DFT results

| compound | system | theory | remark | Bader charge on the kicked Si atom before the kick [e] | average QTAIM charge of the Si atoms directly bonded to it before the impulse [e] |
|---|---|---|---|---|---|
| Si(100)(2×1) with OH–Si–Si–H dimers all oriented the same way in the row, after F replaces 3.4 OH/nm² | recoil ejection of SiF from the surface, SiF group with 3 Si–Si bonds to the solid and its Si at 1.51 Å below the outermost atom, launched as a whole along the outward normal, 1.18 nm² surface cell, T = 0 K | r2SCAN meta-GGA | Bader's method divides the host's own bonds unreliably | 0.78 | 0.20 |